a-InGaZnO₄ at a low density of 4.75 g/cm³, O vacancy holding one H (charge 0; as H on metal; the missing O was bonded to 1 In, 1 Ga and 1 Zn; nearest metals Zn at 1.7 Å, Ga at 1.9 Å, In at 2.8 Å, Ga at 3.2 Å and Zn at 3.7 Å)
functional: HSE06 on r2SCAN geometries
remark: not checked against measurements; a learned potential made the glass; it may ionize in a larger cell; this form is never the stable one in HSE06
standard deviation of the full EPR spectrum due to In, Ga and H hyperfine splittings: 493.0 mT
RMS field spread σB of the whole In, Ga and H EPR hyperfine pattern about its center of gravity (largest single-nucleus contribution excluded): 45.2 mT
spin PR (fraction of the ~170-atom supercell): 0.034

amorphous oxide with a metal composition of In:Ga:Zn = 1:2:1, O vacancy (charge +1; the missing O was bonded to 1 In and 2 Ga; nearest metals Ga at 1.6 Å, Ga at 2.8 Å, In at 2.8 Å, In at 2.9 Å and Zn at 3.2 Å)
functional: r2SCAN
remark: not checked against measurements; a learned potential made the glass; this form is never the stable one in HSE06
standard deviation of the full EPR spectrum due to In, Ga and H hyperfine splittings: 128.9 mT
RMS field spread σB of the whole In, Ga and H EPR hyperfine pattern about its center of gravity (largest single-nucleus contribution excluded): 21.6 mT
spin PR (fraction of the ~170-atom supercell): 0.023

amorphous oxide with a metal composition of In:Ga:Zn = 1:3:2, O vacancy holding one H (charge 0; as H on metal; the missing O was bonded to 1 Ga and 3 Zn; nearest metals Zn at 1.4 Å, Ga at 1.8 Å, Ga at 3.2 Å, Zn at 3.4 Å and Ga at 3.6 Å)
functional: r2SCAN
remark: not checked against measurements; a learned potential made the glass; this form is never the stable one in HSE06
standard deviation of the full EPR spectrum due to In, Ga and H hyperfine splittings: 63.2 mT
RMS field spread σB of the whole In, Ga and H EPR hyperfine pattern about its center of gravity (largest single-nucleus contribution excluded): 4.3 mT
spin PR (fraction of the ~170-atom supercell): 0.035

Ga-Zn-O in the amorphous phase (Ga:Zn at. ratio 1:5), O vacancy holding one H (charge 0; as H on metal; the missing O was bonded to 1 Ga and 3 Zn; nearest metals Ga at 1.7 Å, Zn at 2.2 Å, Zn at 2.3 Å, Zn at 2.7 Å and Zn at 3.3 Å)
functional: HSE06 on r2SCAN geometries
remark: not checked against measurements; a learned potential made the glass; it may ionize in a larger cell; this form is never the stable one in HSE06
standard deviation of the full EPR spectrum due to In, Ga and H hyperfine splittings: 73.9 mT
RMS field spread σB of the whole In, Ga and H EPR hyperfine pattern about its center of gravity (largest single-nucleus contribution excluded): 1.8 mT
spin PR (fraction of the ~150-atom supercell): 0.040